Formula & Symmetry & System & Theory & Remark & Result & expt. \\
\hline
monoclinic zirconium oxide & P2$_{1}$/c, monoclinic & Ga–Sr defect pair (GaZr–SrZr) & r2SCAN & the host may rearrange around Ga_Zr–Sr_Zr(0); the host may rearrange around Sr_Zr(0) & binding energy of the complex (Ga$_\text{Zr}^{0}$ + Sr$_\text{Zr}^{0}$ -> (Ga$_\text{Zr}$–Sr$_\text{Zr}$)$^{0}$, > 0 is attractive) 1.36 eV & - \\
triclinic C$_{12}$H$_{12}$CdCl$_{2}$N$_{2}$O$_{2}$ & P$\bar{1}$, triclinic & Cd monovacancy (VCd), chemical potentials set by the host's decomposition products & r2SCAN+rVV10 with HSE06 band edges & further charges may be stable & E$_{form}$ (E$_{F}$ at midgap) 4.03 eV & - \\
zinc-blende InP & F-43m & Mg on In's site & DD-RSH-CAM & - & acceptor ionization energy (0/-) 0.04 eV; (0/-) thermodynamic transition level below the conduction band edge 1.41 eV & InP (F-43m): defect level above the valence band = 41 meV (for Mg, shallow acceptor) \\
cubic ordered Ga$_{0.25}$Al$_{0.75}$Sb & P$\bar{4}$3m, cubic & Al monovacancy (VAl) & HSE06 & further charges may be stable & (+/-) thermodynamic transition level above the valence band edge 0.42 eV; (+/-) thermodynamic transition level below the conduction band edge 0.71 eV; (-/2-) thermodynamic transition level above the valence band edge 0.62 eV; (-/2-) thermodynamic transition level below the conduction band edge 0.50 eV; (2-/3-) thermodynamic transition level above the valence band edge 0.81 eV; (2-/3-) thermodynamic transition level below the conduction band edge 0.31 eV & - \\
Ra2In2O5 & Ima2 & In on Ra's site & DD-RSH-CAM & - & (+/0) thermodynamic transition level above the valence band edge 2.83 eV; donor ionization energy (+/0) 0.01 eV & - \\
tetragonal Ag$_{2}$HgSiS$_{4}$ (110) surface & I$\bar{4}$2m, tetragonal & top layer a half-occupied layer of Ag, then S, from the bulk band edges & r2SCAN & - & conduction band minimum below the vacuum level 5.49 eV & - \\
orthorhombic ScVPt$_{2}$Sn$_{2}$ (010) surface & Pmn2$_{1}$, orthorhombic & top layer ScSn, then Pt & r2SCAN & - & theoretical surface bandgap E$_{g}$ 0.25 eV & - \\
tetragonal Sc$_{5}$SiTe$_{4}$ & I4/m, tetragonal & - & r2SCAN & - & N(E$_{F}$) including spin-orbit coupling 0.44 per eV per atom & - \\